Simulation summary

| Compound | Symmetry | Method | Result |
|---|---|---|---|
| CuRh5Zr6 | Immm | r²SCAN | Im ε_inter at ħω = 3 eV 9.9; Im ε_inter at ħω = 5 eV 12 |
| Na2Mn2Fe(PO4)3 | C2 | r2SCAN+U | energy separation between the spin-up and spin-down valence band maxima 1.71 eV; CBM offset between the two spin channels 3.10 eV |
| TiTl4Se4 | P2_1/c | r2SCAN+rVV10 shifted to the HSE06 gap | calculated absorption edge offset above Eg 0.05 eV; lowest photon energy with direct absorption coefficient α_dir ≥ 10 μm⁻¹ 2.84 eV; absorption coefficient at 589 nm from direct transitions 0.00 per μm; maximum theoretical PV efficiency for a 0.5-micrometer-thick absorber (direct absorption only) 9.0 % |
| RhNb5Ti2 | Pbam | r²SCAN | EFG Vzz (Ti) -0.13 ×10²¹ V/m²; EFG asymmetry parameter η at the Ti site 0.64; modulus of the titanium nuclear quadrupole coupling e²Qq/h 0.794 MHz; position of the highest-frequency peak in the titanium NQR spectrum 0.163 MHz; EFG Vzz (Rh) 8.26 ×10²¹ V/m²; EFG asymmetry parameter η at the Rh site 0.73 |